Simulation summary

Q: What does MACE-MPA-0 (machine-learned potential) give for hexagonal CaZnGe (P-6m2)?
A: The polycrystalline shear modulus in the Voigt-Reuss-Hill approximation is 30.52 GPa, the aggregate Young's modulus Y (VRH) is 75.11 GPa, the elastic constant C11 is 120.0 GPa, the elastic constant C12 is 33.48 GPa, the elastic constant C13 is 30.83 GPa and the elastic constant C33 is 42.85 GPa.

Task: estimate the MACE-MPA-0 (machine-learned potential) result for monoclinic CsZnI3 (C2/m).
Answer: E_form -1.17 eV atom⁻¹

Q: What does r²SCAN give for a (110)-oriented surface of tetragonal FePd8 (I4/mmm) (11.6 Å thin film)?
A: The total magnetic moment per atom is 0.69 μB/atom.

Task: estimate the PBEsol result for a Mo-on-Sn substitution in A15 Ta3Sn (substituted fraction x = 1/8).
Answer: D(E) averaged from about 0.4 eV below to about 0.4 eV above EF 0.916 states/eV per atom

Task: estimate the r²SCAN result for a neutral missing In atom in cubic Fr2AgInCl6 (Fm-3m) (relative to the pure elements, supercell of 40 atoms).
Answer: formation energy E_f 5.55 eV

Q: What does r²SCAN give for a Ti-on-Nb substitution in tetragonal Hf2NbSb (P4/mmm) (substituted fraction x = 1/8)?
A: The unit-cell edge length a is 3.636 Å, the c is 6.240 Å, the mean dopant–neighbour distance over the 10 closest atoms is 3.028 Å and the volume change per atom is -0.080 %.

Task: estimate the PBEsol result for a Hf-on-Zr substitution (site 1 of 4) in orthorhombic Zr5Ti3N8 (Cmm2) (substituted fraction x = 1/10).
Answer: substitution energy E_sub -0.05 eV

Task: estimate the SevenNet-l3i5 (machine-learned potential) result for CaAu2In (P63/mmc) (remark: without LO-TO splitting).
Answer: highest-frequency Γ mode without LO–TO splitting 163 cm^-1